We ran r2SCAN+rVV10 on Ag2Te2Se3 (P-1) and found that its nearest-neighbour Ag–Se distance is 2.55 angstrom and its nearest-neighbour Te–Se distance is 2.75 angstrom.
When La3NTe3 (P21/c) is calculated with r2SCAN+rVV10, the nearest-neighbour La–N distance is 2.32 angstrom and the nearest-neighbour La–Te distance is 3.14 angstrom.
We ran r²SCAN on AlVTa6 (Pm-3) and found that its shortest Ta–Ta distance is 2.55 angstrom, its nearest-neighbour Ta–V distance is 2.88 angstrom and its nearest-neighbour Ta–Al distance is 2.90 angstrom.
When NiDyP (P63/mmc) is calculated with r²SCAN, the nearest-neighbour Ni–P distance is 2.24 angstrom, the nearest-neighbour Dy–Ni distance is 2.92 angstrom and the nearest-neighbour Dy–P distance is 2.93 angstrom.
When Al12Ir6Ba (R-3m) is calculated with r²SCAN, the nearest-neighbour Ir–Al distance is 2.47 angstrom and the nearest-neighbour Ba–Al distance is 3.37 angstrom.
When MnZr2 (P-3m1) is calculated with r²SCAN, the nearest-neighbour Zr–Mn distance is 2.90 angstrom.
We ran r2SCAN+rVV10 on C5H6IN3O2 (P212121) and found that its nearest-neighbour H–N distance is 1.01 angstrom, its nearest-neighbour C–H distance is 1.08 angstrom, its nearest-neighbour O–N distance is 1.23 angstrom, its nearest-neighbour C–N distance is 1.32 angstrom, its shortest C–C distance is 1.37 angstrom and its nearest-neighbour H–I distance is 2.45 angstrom.
We ran r²SCAN on CaAg(CO3)2 (C2/c) and found that its nearest-neighbour C–O distance is 1.28 angstrom, its nearest-neighbour Ag–O distance is 2.15 angstrom and its nearest-neighbour Ca–O distance is 2.30 angstrom.
When Rh2CoFe5 (I4/mmm) is calculated with r²SCAN, the nearest-neighbour Fe–Co distance is 2.49 angstrom, the shortest Fe–Fe distance is 2.49 angstrom and the nearest-neighbour Fe–Rh distance is 2.57 angstrom.
When AlAuCu2 (P4/mmm) is calculated with r²SCAN, the nearest-neighbour Au–Al distance is 2.67 angstrom and the shortest Cu–Cu distance is 2.67 angstrom.
We ran r2SCAN+U on Pd3MnBi2O8 (P-1) and found that its nearest-neighbour Mn–O distance is 1.93 angstrom, its nearest-neighbour Pd–O distance is 1.98 angstrom and its nearest-neighbour Bi–O distance is 2.26 angstrom.
We ran r²SCAN on Ru18Co2Ti9B8 (P4/mbm) and found that its nearest-neighbour Ru–B distance is 2.15 angstrom, its shortest Co–Co distance is 2.34 angstrom, its nearest-neighbour Ti–Ru distance is 2.54 angstrom and its nearest-neighbour Ti–B distance is 2.63 angstrom.
When Ti4AuInN2 (P-6m2) is calculated with r²SCAN, the nearest-neighbour Ti–N distance is 2.08 angstrom, the nearest-neighbour Ti–Au distance is 2.84 angstrom and the nearest-neighbour Ti–In distance is 2.97 angstrom.
We ran r2SCAN+rVV10 on K2As3 (Fmmm) and found that its shortest As–As distance is 2.39 angstrom and its nearest-neighbour K–As distance is 3.45 angstrom.
We ran r²SCAN on Cu6La2Ca (P6/mmm) and found that its shortest Cu–Cu distance is 2.44 angstrom, its nearest-neighbour Ca–Cu distance is 3.12 angstrom and its nearest-neighbour La–Cu distance is 3.14 angstrom.
We ran r2SCAN+U on CeLaRb2O4 (P2/m) and found that its nearest-neighbour Ce–O distance is 2.43 angstrom, its nearest-neighbour La–O distance is 2.46 angstrom and its nearest-neighbour Rb–O distance is 2.97 angstrom.
We ran r²SCAN on Rb2Li4Gd4S9 (C2/m) and found that its nearest-neighbour Li–S distance is 2.38 angstrom, its nearest-neighbour Gd–S distance is 2.72 angstrom and its nearest-neighbour Rb–S distance is 3.34 angstrom.
When Tl5Pr3 (Cmcm) is calculated with r²SCAN, the shortest Tl–Tl distance is 3.13 angstrom and the nearest-neighbour Pr–Tl distance is 3.20 angstrom.
We ran r2SCAN+rVV10 on SrBaSb2 (P-62m) and found that its shortest Sb–Sb distance is 2.88 angstrom, its nearest-neighbour Sr–Sb distance is 3.41 angstrom and its nearest-neighbour Ba–Sb distance is 3.50 angstrom.
When Np3ULi3S8 (R-3m) is calculated with r²SCAN, the nearest-neighbour U–S distance is 2.72 angstrom, the nearest-neighbour Li–S distance is 2.79 angstrom and the nearest-neighbour Np–S distance is 2.81 angstrom.
When ZnLa2Se (Cmcm) is calculated with r2SCAN+rVV10, the shortest Zn–Zn distance is 2.79 angstrom and the nearest-neighbour La–Se distance is 3.02 angstrom.
When Ba2AcIrO6 (C2/m) is calculated with r²SCAN, the nearest-neighbour Ir–O distance is 1.92 angstrom, the nearest-neighbour Ac–O distance is 2.42 angstrom and the nearest-neighbour Ba–O distance is 2.77 angstrom.
We ran r²SCAN on La5TlS8 (I-4) and found that its nearest-neighbour La–S distance is 2.88 angstrom and its nearest-neighbour Tl–S distance is 3.11 angstrom.
We ran r2SCAN+rVV10 on LiHgSBr (Pmma) and found that its nearest-neighbour Hg–S distance is 2.36 angstrom, its nearest-neighbour Li–S distance is 2.45 angstrom and its nearest-neighbour Li–Br distance is 2.47 angstrom.
We ran r²SCAN on RhSrBaO4 (I4mm) and found that its nearest-neighbour Rh–O distance is 1.97 angstrom, its nearest-neighbour Ba–O distance is 2.55 angstrom and its nearest-neighbour Sr–O distance is 2.57 angstrom.
When Cu2CoY8 (C2/m) is calculated with r²SCAN, the nearest-neighbour Y–Cu distance is 2.74 angstrom and the nearest-neighbour Y–Co distance is 2.91 angstrom.
We ran r²SCAN on cubic rubidium zinc fluoride and found that its nearest-neighbour Zn–F distance is 2.05 angstrom and its nearest-neighbour Rb–F distance is 2.90 angstrom.
When Rh5Sc3B2 (P4/mbm) is calculated with r²SCAN, the nearest-neighbour Rh–B distance is 2.18 angstrom, the nearest-neighbour Sc–Rh distance is 2.70 angstrom and the nearest-neighbour Sc–B distance is 2.71 angstrom.
We ran r²SCAN on VTi5N3 (Cmmm) and found that its nearest-neighbour V–N distance is 2.01 angstrom and its nearest-neighbour Ti–N distance is 2.04 angstrom.
We ran r²SCAN on SnMo2Ti (Ama2) and found that its nearest-neighbour Ti–Mo distance is 2.54 angstrom, its shortest Mo–Mo distance is 2.57 angstrom and its nearest-neighbour Ti–Sn distance is 2.83 angstrom.
When PuInSr2O6 (P21/c) is calculated with r²SCAN, the nearest-neighbour Pu–O distance is 2.13 angstrom, the nearest-neighbour In–O distance is 2.17 angstrom and the nearest-neighbour Sr–O distance is 2.51 angstrom.
When In2ScLiI6 (R3) is calculated with r2SCAN+rVV10, the nearest-neighbour Sc–I distance is 2.87 angstrom, the nearest-neighbour Li–I distance is 2.90 angstrom and the nearest-neighbour In–I distance is 3.46 angstrom.